Compound & Space group & Case & Functional & Remark & Isotropic hyperfine parameter a for ²⁷Al [MHz] & b(²⁷Al) = (A$_{∥}$ − A$_{iso}$)/2 [MHz] \\
\hline
θ-aluminum oxide & C2/m & missing Al atom next to H in an interstitial position ($\mathrm{v_{Al}}$–$\mathrm{H_{i}}$), charge -1, spin 1/2, on the Al site with 4 O at a mean 1.77 Å, about Cs symmetry, nucleus: Al with 4 O at 1.73 to 1.79 Å, 3.19 Å from the atom with the most spin & r2SCAN on HSE06 geometries & the isotropic part lacks core polarization & -0.48 & 0.57 \\
wurtzite aluminum nitride & - & Sn incorporated on the Al sublattice ($\mathrm{Sn_{Al}}$), charge 0, spin 1/2, about Cs symmetry, nucleus: Al with 4 N at 1.89 to 1.90 Å, 5.22 Å from the atom with the most spin & PBEsol on HSE06 geometries & this charge is never the stable one; rough, as it's sensitive to the k-mesh; the isotropic part lacks core polarization & 12.0 & 0.23 \\